DFT results

HSE06 ΔSCF on r2SCAN+rVV10 geometries gives a surface O atom (bonded to 2 Hf, and to Nb of the adsorbate; 0.2 Å above the adsorbate-free surface's top heavy atom) beside reacted NbCl5 (split into Cl4Nb (on Hf and O) and Cl (on Hf)) on clean (-111) face of HfO₂ in the monoclinic phase (at a coverage of 0.76/nm²) (remark: its lab check passed, but had no case like this; other products may be lower) a core-level O 1s binding energy (from the vacuum level of the adsorbate-free surface, calibrated to one measured line) of 536.17 eV and a core-level O 1s binding-energy shift (relative to the substrate's own line) of 0.68 eV.
HSE06 ΔSCF on r2SCAN+rVV10 geometries gives a surface O atom (bonded to Si, and to Mn of the adsorbate; 0.4 Å below the adsorbate-free surface's top heavy atom) beside the adsorbed product of the step O-Mn(EtCp)* + HCOOH → O-Mn(O2CH)* + EtCpH (earlier: Mn(EtCp)2 binds at O-H and loses EtCp as EtCpH) on α-cristobalite SiO₂(101) with 4.9 Q³ silanols/nm² (at a coverage of 0.61/nm²) (remark: its lab check passed, but had no case like this; the product may have lower forms) a core-level O 1s binding energy (from the vacuum level of the adsorbate-free surface, calibrated to one measured line) of 536.02 eV and a core-level O 1s binding-energy shift (relative to the substrate's own line) of -1.93 eV.